Calculated properties

compound & symmetry & case & functional & remark & M_tot per cell [Bohr magnetons] & highest spin moment of any atom [Bohr magnetons] \\
\hline
Hf2IrAgSn2 & R3m & neutral Hf interstitial, 24-atom cell & LDA & doubtful: the moment doesn't fit the electron count, so bands are partly filled on this k-mesh & 1.408 & 0.404 \\
andalusite (Al2SiO5) & - & zinc-on-aluminum substitution (ZnAl) (6-fold site), site fraction 1/8 & r²SCAN & - & 0.999 & 0.238 \\